Computed values

We ran r²SCAN on SrCu (P6_3/mmc) and found that its ħω_p (r²SCAN) is 3.95 eV, its line resistivity at 8 nm linewidth and 300 K (square cross-section, r2SCAN) is 26.0 μΩ cm, its ρph(77 K) from Ziman's formula with r2SCAN is 2.35 μΩ cm, its temperature coefficient of the phonon-limited resistivity at 300 K in r2SCAN is 0.35 % per K, its Drude relaxation time at 300 K (r2SCAN) is 26.4 fs and its maximum-to-minimum directional resistivity ratio is 1.05.
When ZrTi3As2 (I4mm) is calculated with r²SCAN, the ħω_p (r²SCAN) is 3.51 eV, the line resistivity at 8 nm linewidth and 300 K (square cross-section, r2SCAN) is 33.8 μΩ cm, the ρph(77 K) from Ziman's formula with r2SCAN is 2.56 μΩ cm, the temperature coefficient of the phonon-limited resistivity at 300 K in r2SCAN is 0.388 % per K, the Drude relaxation time at 300 K (r2SCAN) is 16.8 fs and the maximum-to-minimum directional resistivity ratio is 3.50.
We ran r²SCAN on La2CF (R-3m) and found that its ħω_p (r²SCAN) is 4.29 eV, its line resistivity at 8 nm linewidth and 300 K (square cross-section, r2SCAN) is 47.9 μΩ cm, its ρph(77 K) from Ziman's formula with r2SCAN is 4.25 μΩ cm, its temperature coefficient of the phonon-limited resistivity at 300 K in r2SCAN is 0.39 % per K, its Drude relaxation time at 300 K (r2SCAN) is 8.4 fs and its resistivity anisotropy ρ_max/ρ_min (r2SCAN) is 1.3.
We ran r²SCAN on Zr2ZnAl3 (R-3m) and found that its ħω_p (r²SCAN) is 2.75 eV, its line resistivity at 8 nm linewidth and 300 K (square cross-section, r2SCAN) is 44.9 μΩ cm, its ρph(77 K) from Ziman's formula with r2SCAN is 2.53 μΩ cm, its temperature coefficient of the phonon-limited resistivity at 300 K in r2SCAN is 0.38 % per K, its Drude relaxation time at 300 K (r2SCAN) is 29.6 fs and its resistivity anisotropy ρ_max/ρ_min (r2SCAN) is 1.07.
We ran r²SCAN on LiPdTe (F-43m) and found that its ħω_p (r²SCAN) is 5.62 eV, its line resistivity at 8 nm linewidth and 300 K (square cross-section, r2SCAN) is 32.0 μΩ cm, its ρph(77 K) from Ziman's formula with r2SCAN is 3.82 μΩ cm, its temperature coefficient of the phonon-limited resistivity at 300 K in r2SCAN is 0.352 % per K, its Drude relaxation time at 300 K (r2SCAN) is 7.8 fs and its resistivity anisotropy ρ_max/ρ_min (r2SCAN) is 1.
When AlB2-type BaGa2 is calculated with r²SCAN, the ħω_p (r²SCAN) is 2.92 eV, the line resistivity at 8 nm linewidth and 300 K (square cross-section, r2SCAN) is 84.2 μΩ cm, the ρph(77 K) from Ziman's formula with r2SCAN is 16.70 μΩ cm, the temperature coefficient of the phonon-limited resistivity at 300 K in r2SCAN is 0.35 % per K, the Drude relaxation time at 300 K (r2SCAN) is 6.8 fs and the maximum-to-minimum directional resistivity ratio is 3.33.
We ran r²SCAN on Ba3Al2Si2 (Immm) and found that its ħω_p (r²SCAN) is 2.13 eV, its line resistivity at 8 nm linewidth and 300 K (square cross-section, r2SCAN) is 53.3 μΩ cm, its ρph(77 K) from Ziman's formula with r2SCAN is 14.65 μΩ cm, its temperature coefficient of the phonon-limited resistivity at 300 K in r2SCAN is 0.36 % per K, its τ_Drude(300 K) is 12.3 fs and its resistivity anisotropy ρ_max/ρ_min (r2SCAN) is 22.59.
When TiSb2 (I4/mcm) is calculated with r²SCAN, the ħω_p (r²SCAN) is 1.59 eV, the ρph(77 K) from Ziman's formula with r2SCAN is 7.84 μΩ cm, the temperature coefficient of the phonon-limited resistivity at 300 K in r2SCAN is 0.36 % per K, the τ_Drude(300 K) is 39.7 fs, the resistivity anisotropy ρ_max/ρ_min (r2SCAN) is 1.51 and the lowest principal value of ρe-ph at 300 K from the r2SCAN functional is 38.00 μΩ cm.
When Zr3NiO (Cmcm) is calculated with r²SCAN, the ħω_p (r²SCAN) is 3.29 eV, the line resistivity at 8 nm linewidth and 300 K (square cross-section, r2SCAN) is 61.6 μΩ cm, the ρph(77 K) from Ziman's formula with r2SCAN is 11.19 μΩ cm, the temperature coefficient of the phonon-limited resistivity at 300 K in r2SCAN is 0.364 % per K, the τ_Drude(300 K) is 6.6 fs and the resistivity anisotropy ρ_max/ρ_min (r2SCAN) is 1.75.
When fluorite-type ScH2 is calculated with r²SCAN, the ħω_p (r²SCAN) is 4.84 eV, the line resistivity at 8 nm linewidth and 300 K (square cross-section, r2SCAN) is 24.0 μΩ cm, the ρph(77 K) from Ziman's formula with r2SCAN is 1.08 μΩ cm, the temperature coefficient of the phonon-limited resistivity at 300 K in r2SCAN is 0.44 % per K, the Drude relaxation time at 300 K (r2SCAN) is 14.2 fs and the resistivity anisotropy ρ_max/ρ_min (r2SCAN) is 1.
We ran r²SCAN on SrRuP (P4/nmm) and found that its ħω_p (r²SCAN) is 2.73 eV, its line resistivity at 8 nm linewidth and 300 K (square cross-section, r2SCAN) is 50.4 μΩ cm, its ρph(77 K) from Ziman's formula with r2SCAN is 4.90 μΩ cm, its temperature coefficient of the phonon-limited resistivity at 300 K in r2SCAN is 0.38 % per K, its Drude relaxation time at 300 K (r2SCAN) is 19.5 fs and its resistivity anisotropy ρ_max/ρ_min (r2SCAN) is 2.2.
When Hf2InB (P63/mmc) is calculated with r²SCAN, the ħω_p (r²SCAN) is 4.48 eV, the line resistivity at 8 nm linewidth and 300 K (square cross-section, r2SCAN) is 29.2 μΩ cm, the ρph(77 K) from Ziman's formula with r2SCAN is 5.44 μΩ cm, the temperature coefficient of the phonon-limited resistivity at 300 K in r2SCAN is 0.36 % per K, the Drude relaxation time at 300 K (r2SCAN) is 8.8 fs and the maximum-to-minimum directional resistivity ratio is 5.09.
When rock-salt YP (Fm-3m) is calculated with r²SCAN, the ħω_p (r²SCAN) is 1.69 eV, the line resistivity at 8 nm linewidth and 300 K (square cross-section, r2SCAN) is 131.8 μΩ cm, the ρph(77 K) from Ziman's formula with r2SCAN is 2.62 μΩ cm, the temperature coefficient of the phonon-limited resistivity at 300 K in r2SCAN is 0.41 % per K, the Drude relaxation time at 300 K (r2SCAN) is 49.6 fs and the resistivity anisotropy ρ_max/ρ_min (r2SCAN) is 1.
When BaZnSi (P6_3/mmc) is calculated with r²SCAN, the ħω_p (r²SCAN) is 2.11 eV, the line resistivity at 8 nm linewidth and 300 K (square cross-section, r2SCAN) is 86.7 μΩ cm, the ρph(77 K) from Ziman's formula with r2SCAN is 9.56 μΩ cm, the temperature coefficient of the phonon-limited resistivity at 300 K in r2SCAN is 0.36 % per K, the Drude relaxation time at 300 K (r2SCAN) is 18.2 fs and the resistivity anisotropy ρ_max/ρ_min (r2SCAN) is 2.91.
We ran r²SCAN on KCo2As2 (I4/mmm) and found that its ħω_p (r²SCAN) is 3.16 eV, its line resistivity at 8 nm linewidth and 300 K (square cross-section, r2SCAN) is 30.8 μΩ cm, its ρph(77 K) from Ziman's formula with r2SCAN is 3.51 μΩ cm, its temperature coefficient of the phonon-limited resistivity at 300 K in r2SCAN is 0.37 % per K, its Drude relaxation time at 300 K (r2SCAN) is 21.2 fs and its resistivity anisotropy ρ_max/ρ_min (r2SCAN) is 7.12.
When MgTi3N4 (Cmmm) is calculated with r²SCAN, the ħω_p (r²SCAN) is 5.11 eV, the line resistivity at 8 nm linewidth and 300 K (square cross-section, r2SCAN) is 37.0 μΩ cm, the ρph(77 K) from Ziman's formula with r2SCAN is 2.59 μΩ cm, the temperature coefficient of the phonon-limited resistivity at 300 K in r2SCAN is 0.437 % per K, the Drude relaxation time at 300 K (r2SCAN) is 6.4 fs and the maximum-to-minimum directional resistivity ratio is 1.02.